| Crystal | System | Method | Remark | Result |
|---|---|---|---|---|
| β-Si3N4 | O–B complex (O_N–B_Si), N site with Si coordination number 3 and average bond distance 1.74 Å, supercell moment 1 μB for charge -1, 0 μB for charge -2, metastable atomic arrangement for charge -1 | HISS + one-dimensional multiphonon theory with HSE06 coupling | one charge is never the lowest (negative U); the pair isn't bound at some charges; such values missed their lab check badly, and real capture can be far faster | direct multiphonon electron capture cross-section at room temperature, charge state -1 3.6e-17 cm² |
| (10-10) surface of AlN with one OH group bound to each outermost aluminum atom and one hydrogen atom to each outermost nitrogen atom | C atom (bonded to 3 H and Al; one of 2 alike) of intact adsorbed AlMe2Cl, coverage 1.08 × 10¹⁴ cm⁻² | PBEsol ΔSCF on r²SCAN+rVV10 geometries | its lab check passed, but had no case like this; the surface is metastable, as it has a lower form | C 1s binding energy (referenced to the vacuum level of the adsorbate-free surface, calibrated to one measured line) 287.90 eV |
| CH2CO(ads) on the mixed Ni–Si termination of NiSi(010) (unit cell edges b < a < c) | - | r²SCAN+rVV10//rev-vdW-DF2 | the same calculation in rev-vdW-DF2 missed its lab check on binding energies | Gibbs adsorption energy within the harmonic approximation at 200 °C and 10 Pa -1.53 eV; Gibbs adsorption energy within the harmonic approximation at 300 °C and 10 Pa -1.24 eV; Gibbs adsorption energy within the harmonic approximation at 400 °C and 10 Pa -0.96 eV |
| α-cristobalite SiO2(101) with 4.9 single silanols per nm² | etch step (*O)3Si(OH) + HF(g) + H2O(g) → (*O)3SiF + H2O(g) + H2O(g) (HF replacing OH, with H2O as the proton's relay), 1.63 nm² cell | r²SCAN+rVV10 | not checked against measurements | combined adsorption energy of the two reactant molecules before reaction (negative = exothermic) -1.48 eV; ΔE_rxn (separated reactants → separated products) -0.24 eV; E_rxn at the best site found, isolated reactants to isolated products -0.34 eV; energy change from the separated reactants to the products as adsorbed, desorption not included -1.50 eV; ΔE_des for both gaseous products 1.26 eV |